First-principles data

HISS run on MgNi2Al in P4/mmm (remark: without LO-TO splitting) finished: highest phonon wavenumber at q = 0 (without LO–TO splitting) = 329 cm^-1
HSE06 run on LuRhPtAu in Pmmm (remark: without LO-TO splitting) finished: highest phonon wavenumber at q = 0 (without LO–TO splitting) = 168 cm^-1
PBEsol run on ordered In0.5Ga0.5Sb in P3m1 (remark: without LO-TO splitting) finished: highest phonon wavenumber at q = 0 (without LO–TO splitting) = 204 cm^-1
r2SCAN run on ordered Cs0.5Rb0.5HI2 in I422 (remark: without LO-TO splitting) finished: highest phonon wavenumber at q = 0 (without LO–TO splitting) = 759 cm^-1
HSE06 run on V3Si2 in P4/mbm (remark: without LO-TO splitting) finished: highest phonon wavenumber at q = 0 (without LO–TO splitting) = 548 cm^-1
HSE06 run on CdZn2Se3 in P3m1, at 3 GPa (remark: without LO-TO splitting) finished: highest phonon wavenumber at q = 0 (without LO–TO splitting) = 241 cm^-1
r2SCAN run on CaHe2SnF6 in Fm-3m (remark: without LO-TO splitting) finished: highest phonon wavenumber at q = 0 (without LO–TO splitting) = 627 cm^-1
MACE-MPA-0 (machine-learned potential) run on Mg5ZnS3Se3 in R3 (remark: without LO-TO splitting) finished: highest phonon wavenumber at q = 0 (without LO–TO splitting) = 310 cm^-1
PET-OMAD-S (machine-learned potential) run on Pb4SSe2Te in R3m, at 3 GPa (remark: without LO-TO splitting) finished: highest phonon wavenumber at q = 0 (without LO–TO splitting) = 200 cm^-1
MACE-MPA-0 (machine-learned potential) run on V6Sn2O in P-3m1 (remark: doubtful: it relaxed to a cell whose proportions differ from the given one's by over 8%; without LO-TO splitting) finished: highest phonon wavenumber at q = 0 (without LO–TO splitting) = 548 cm^-1
MACE-MPA-0+D3(BJ) (machine-learned potential) run on ordered Ta0.75Nb0.25CoGe in P-43m, under uniaxial strain of +1% in the [110] direction (remark: without LO-TO splitting) finished: highest phonon wavenumber at q = 0 (without LO–TO splitting) = 259 cm^-1
HSE06 run on W2TiSiC4 in P3m1 (remark: without LO-TO splitting) finished: highest phonon wavenumber at q = 0 (without LO–TO splitting) = 762 cm^-1
PBEsol run on Ca2BiNbO6 in R-3 (remark: without LO-TO splitting) finished: highest phonon wavenumber at q = 0 (without LO–TO splitting) = 720 cm^-1
HSE06 run on ZnReO3 in R-3 (remark: without LO-TO splitting) finished: highest phonon wavenumber at q = 0 (without LO–TO splitting) = 798 cm^-1
HSE06+D3(BJ) run on As2Se3 in C2/m, under uniaxial strain of +3% in the [100] direction (remark: without LO-TO splitting) finished: highest phonon wavenumber at q = 0 (without LO–TO splitting) = 264 cm^-1
PET-OMat-S (machine-learned potential) run on ordered CsNa0.5Li0.5ZnSe2 in C222 (remark: without LO-TO splitting) finished: highest phonon wavenumber at q = 0 (without LO–TO splitting) = 361 cm^-1